{"formula": "Ce3In", "sg": "Pm-3m, cubic", "xc": "DFT-PBEsol", "cell length a [Å]": 4.695, "density [g/cm³]": 8.586, "mean nearest-neighbor separation [Å]": 3.320, "shortest In–neighbor distance in the first coordination shell [Å]": 3.320, "longest center-to-vertex distance in the In coordination polyhedron [Å]": 3.320}
{"formula": "CuSnO2", "sg": "P4mm, tetragonal", "xc": "r²SCAN+rVV10", "density [g/cm³]": 5.628, "mean nearest-neighbor separation [Å]": 2.004, "cell length a [Å]": 3.788, "c-axis lattice parameter [Å]": 4.407, "mean Cu-site bond distance (CN = 4) [Å]": 1.928}